First-principles data

Within r2SCAN+rVV10, the (100) surface of defect stannite mercury gallium sulfide is found to have a depth of the valence band maximum below the vacuum level in semilocal DFT of 6.57 eV and an electron affinity (semilocal DFT) of 4.65 eV.
The (0001) surface of Ac3KP2Te2 in R-3m was studied in r2SCAN+rVV10, where its depth of the valence band maximum below the vacuum level in semilocal DFT equals 2.46 eV and its electron affinity (semilocal DFT) equals 1.61 eV.
The (0001) surface of CaTiBr6 in P312 was studied in r2SCAN+rVV10, where its depth of the valence band maximum below the vacuum level in semilocal DFT equals 7.27 eV and its electron affinity (semilocal DFT) equals 5.53 eV.
Experiment gives Li3Bi (Fm-3m) an ionisation energy of 3.6 eV (photoemissive threshold). Within r2SCAN+rVV10, the (111) surface of Li3Bi in Fm-3m is found to have a depth of the valence band maximum below the vacuum level in semilocal DFT of 2.82 eV and an electron affinity (semilocal DFT) of 2.03 eV.